Simulation summary

r²SCAN on HSE06 geometries predicts that Ge on Zr's site next to Ta on Zr's site in monoclinic ZrO2 (P21/c) (charge 0, spin 1/2, about C1 symmetry, nucleus: O with 3 Zr at 2.09 to 2.18 Å, 2.54 Å from the atom with the most spin) (remark: this charge is never the stable one; in a test radical the isotropic part was over 25% off the all-electron value) has an isotropic ¹⁷O HFCC of -39.0 MHz and an electron–nuclear dipolar coupling constant T for ¹⁷O (A∥ = A_iso + 2T) of -5.60 MHz.
rev-vdW-DF2 predicts that CH3CH2CH2* → CH3CHCH2* + H* on the Si/Ti-terminated C54-TiSi2(131) surface (lattice parameters a < b < c) (remark: this method missed its lab check) has a barrier height from the adsorbed reactant to the transition state of 0.64 eV.
HSE06 (relaxed in HSE06) gives one H atom captured in an O vacancy in a-InAlZnO_x (In:Al:Zn = 3:1:2) (remark: a learned potential made the glass; not checked against measurements) a standard deviation among sites of the energy per H to fill the vacancy from gaseous H2, empty vacancy at q = +2, filled vacancy at q = +1, Fermi level at the conduction band edge of 0.51 eV.
HSE06 ΔSCF on r²SCAN geometries gives a Ga atom (neighbours O at 1.87, 1.90, 1.93 and 2.06 Å; H at 1.75 Å; nearest metal In at 3.17 Å; 1.75 Å from the defect) at an O vacancy holding two H (charge +2; as one H on metal and a hydroxyl; the missing O was bonded to 1 In and 2 Ga; nearest metals Ga at 1.8 Å, Ga at 2.0 Å, In at 2.6 Å, In at 3.3 Å and In at 3.3 Å) in amorphous In-Ga oxide (In:Ga = 2:1) (remark: not checked against measurements; a learned potential made the glass; includes a lasting rearrangement of the glass; without the cell's charged background, about 0.2 eV higher per unit of positive charge) a Ga 2p BE shift vs. mean Ga BE of the defect-free film of 0.01 eV.
PBEsol ΔSCF on r²SCAN+rVV10 geometries gives a C atom (bonded to H, 2 C and Mg; C-C 1.40 to 1.43 Å, C-Mg 2.42 Å) of intact adsorbed MgCp2 on F-terminated amorphous Al2O3 (7.2 F nm⁻²) (at a coverage of 0.90/nm²) (remark: not checked against measurements; one small patch, and a learned potential made the glass; the surface is metastable, as it has a lower form; partly dissociated, with a bond stretched by over 18%; a bond of the surface opens) a shift in carbon 1s binding energy from that of carbon bonded to H, 2 C and Mg in gaseous bis(cyclopentadienyl)magnesium of 0.76 eV.
transition-state theory on r²SCAN+rVV10 predicts that the reaction Si-CH3 + H2S → Si-SH + CH4 of one molecule with one Si-CH3 bond in hydrogenated amorphous silicon-carbon alloy (a-SiC:H) with 42 at.% H (model composition Si40C44H60) (attack at Si in 4-fold C coordination, breaking a typical 1.86 Å bond to C, which has 3 H and 1 Si nearest neighbors and bond angles of 107°, 113° and 114° with that bond) (remark: not checked against measurements; the glass is a bond-switching model; the highest of 2 saddles; no tunnelling or back reaction) has a log10(A/s⁻¹) at 25 °C (ZPE term included in A) of 11.8, an intrinsic rate constant at 400 °C with the molecule in place at the bond (log10 of the value in s⁻¹) of -7.1, a decadic logarithm of the rate in s⁻¹, normalised per bond, with the dissolved molecules in equilibrium with 1 bar of gas at 400 °C of -15.1, a log10(A/s⁻¹) at 400 °C (ZPE term included in A) of 12.2, an intrinsic rate constant at 900 °C with the molecule in place at the bond (log10 of the value in s⁻¹) of 1.3 and a decadic logarithm of the rate in s⁻¹, normalised per bond, with the dissolved molecules in equilibrium with 1 bar of gas at 900 °C of -6.2.
rev-vdW-DF2 predicts that the band of the S-H stretch of SH bonded to Zn (mixed with the free S-H stretch of hydrogen-bonded SH2 bonded to Zn; one mode per cell) on zinc-blende ZnS(110) slab bearing two intact H2S, one SH and one H for every three surface Zn atoms (cell area 1.2 nm²) (remark: not checked against measurements) has an absolute IR intensity A per cell (E-field perpendicular to the surface) of 0.2 km/mol.
binary-encounter-Bethe (BEB) theory on G0W0 levels//ωB97X-D3(BJ) gives gaseous GeCl3(NiPr2) (name: trichloro(diisopropylamino)germane) (remark: not checked against measurements) a k_iz (Maxwellian, T_e = 2 eV) of 5.9e-16 m³/s, a k_iz (Maxwellian, T_e = 3 eV) of 5.5e-15 m³/s, a k_iz (Maxwellian, T_e = 5 eV) of 4e-14 m³/s and a k_iz (Maxwellian, T_e = 10 eV) of 2.2e-13 m³/s.
optB88-vdW//rev-vdW-DF2 predicts that SiH2I2* dissociation to SiH2I* and I* on the Co/Si-terminated CoSi(100) surface at a preadsorbed Co coverage of 20.5 nm⁻² (surface cell area 1.17 nm²) (remark: the same calculation in rev-vdW-DF2 missed its lab check on clean surfaces' barriers; an adsorbed state may be short-lived; further bonds break past the saddle) has a reverse activation barrier from the separately adsorbed products of 2.46 eV.
HSE06 hybrid DFT predicts that an As-substituted Ge dangling-bond site (two Ge and one O back-bonds) near the GeO2/Ge(001) interface (at a depth of 0.8 Å in the Ge from interface 1) (remark: one site in one model; shallow levels aren't counted) has a charge state of lowest formation energy over the whole Ge band gap of 0.00 e.
HSE06 on r²SCAN geometries gives an O atom (bonded to 1 In and 3 Zn; 3.63 Å from the defect) at interstitial H (charge -1; as H on metal; nearest metals Zn at 1.6 Å, Zn at 1.7 Å, In at 3.0 Å, Zn at 3.0 Å and In at 3.1 Å) in amorphous In-Zn oxide (In:Zn = 1:3) (remark: such values missed their lab check; a learned potential made the glass; the structure isn't a minimum in HSE06; usually not the lowest form at this charge) a ¹⁷O C_Q of 1.82 MHz.
r²SCAN+rVV10 on r²SCAN geometries gives the recoil ejection of Ge from the surface of bare (110) surface of rutile GeO2 (1.07 nm² slab at 0 K, Ge launched along the outward normal from 1.09 Å below the top atom, 6 bonds to substrate O) (remark: not checked against measurements) an energy to remove a neutral Ge atom to infinity without relaxation of 15.95 eV.
RPBE//rev-vdW-DF2 predicts that Al(hfac)Cl2 adsorbed on Al/Cu-terminated η2-CuAl(001) (axes b < c < a) (hfac: hexafluoroacetylacetonate) (remark: the same calculation in rev-vdW-DF2 missed its lab check) has an adsorbate binding energy (negative = attractive) of -1.10 eV and an E_f vs. Al(s), HCl(g), H2O(g), CH4(g), HF(g) and H2(g) of 6.60 eV.
DFT-LDA gives B1-phase AlN with Be occupying 25% and Ge occupying 25% of cation sites (0 GPa, Al24Be12Ge12N48 quasirandom supercell, single configuration) (remark: not checked against measurements) an a of 4.019 angstrom.
HSE06 hybrid DFT gives In on Al's site near the interface of Al2O3 on As-terminated In0.5Ga0.5As(001) (5.1 Å into amorphous Al2O3 from interface 1, the upper As-terminated In0.5Ga0.5As(001) face against Al2O3, site bonded to 5 O) (remark: one site in one model) a total spin magnetic moment (q = -1) of 1 μ_B, a distance from the In atom to its nearest bonded neighbor, O, in the -1 charge state of 2.057 angstrom, an IAO charge of the In atom, charge state -1 of 0.97 e and a maximum Hirshfeld spin moment on a single atom (In), charge state -1 of 0.40 μ_B.
r2SCAN meta-GGA gives Au at the In position (Au_In) in InP (indium(III) phosphide) (lowest-energy configuration for each charge state) (remark: the spin is unsure) an acceptor level (-/0) above E_v of 0.34 eV, a rate of change with pressure of E_T − E_V for the (0/-1) level of 0 meV/GPa and a pressure dependence of the (0/-1) level depth below E_C, d(E_C − E_T)/dP of 86 meV/GPa.
HSE06 on r²SCAN geometries predicts that an In atom (bonded to 5 O; 3.07 Å from the defect) (the lower in coupling of 2 such) at interstitial H (charge -1; as H on metal; nearest metals Ga at 1.7 Å, Ga at 2.0 Å, In at 3.1 Å, In at 3.1 Å and In at 3.3 Å) in non-crystalline In-Ga oxide of metal composition In:Ga = 1:1 (remark: such values missed their lab check, which had only other elements; a learned potential made the glass; usually not the lowest form at this charge) has a C_Q(¹¹⁵In) of -274 MHz.
HSE06 hybrid DFT gives the Zr–O complex (Zr_Si–O_i) in α-quartz silicon dioxide (charge +1, spin 1/2, about C1 symmetry, nucleus: Si with 4 O at 1.60 to 1.62 Å, 3.61 Å from the atom with the most spin) a net spin within the atom's Voronoi cell of 0.000 electrons.
ωB97M-V/C-PCM//B3LYP-D4 with no outer waters and a literature proton hydration energy predicts that the aqueous equilibrium [Cd(C6H6O7)(H2O)3] + 2 H2O ⇌ [Cd(C6H5O7)(H2O)5]⁻ + H⁺ (ligand, in any protonation state: citrate) (remark: the same calculation in ωB97M-V/SMD missed its lab check) has an ionisation constant pKa at 25 °C of 6.0.
B3LYP-D4/C-PCM gives the second transition state in the aqueous cleavage of the Si-O bond of Si(OSiH3)2(CH3)-OSiH3 (a cluster model of a low-k organosilicate) by water (helped by acetic acid) (3 further explicit waters, etchant at 1 mol/L, associative path; at this point: Si-O breaks and 2 H transfers) a distance between the central Si and the leaving O of 1.919 angstrom and an imaginary frequency (absolute value) of 588 cm⁻¹.
r2SCAN meta-GGA predicts that Nb solute at the Σ5(210)[001] STGB in fcc Ir (one impurity atom per 0.83 nm²) (remark: this method missed its lab check) has a minimum segregation energy over all sites, relative to a substitutional site in bulk Ir (negative if bound) of -0.20 eV.
HSE06 on r²SCAN+rVV10 geometries predicts that polar orthorhombic (Pca21) HfO2 with Ho on 12.5% of the cation sites and compensating vacancies on 3.12% of the O sites (cell relaxed to zero stress, single Hf28Ho4O62 SQS, all units switched together via the tetragonal structure) (remark: 4f levels left out) has a calculated energy gap (at the transition state) of 5.6 eV.
r²SCAN on HSE06 geometries predicts that the Hf–Mg complex (Hf_In–Mg_In) in cubic indium(III) oxide (charge +1, spin 1/2, on the In site with 6 O at a mean 2.18 Å and the In site with 6 O at a mean 2.19 Å, about C1 symmetry, nucleus: O with 4 In at 2.13 to 2.32 Å, 2.66 Å from the atom with the most spin) (remark: in a test radical the isotropic part was over 25% off the all-electron value) has an isotropic ¹⁷O HFCC of -23.9 MHz and an electron–nuclear dipolar coupling constant T for ¹⁷O (A∥ = A_iso + 2T) of -26.2 MHz.
DFT (PBEsol) predicts that the polar Pca2₁ phase of ZrO2 with 6.25 cat.% Ge and 6.25 cat.% Ti (fully relaxed (zero stress), one Zr28Ge2Ti2O64 SQS realization, single ferroelectric domain, Voigt axes 1 ∥ long lattice vector and 3 ∥ P counted from fluorite) (remark: not checked against measurements; uncertain, as one strain is very soft) has a piezoelectric modulus d33 of -3.9 pm/V, a piezoelectric modulus d31 of -17.1 pm/V, a piezoelectric modulus d32 of -5.0 pm/V, a piezoelectric modulus d15 of -10.9 pm/V and a piezoelectric modulus d24 of 13.1 pm/V.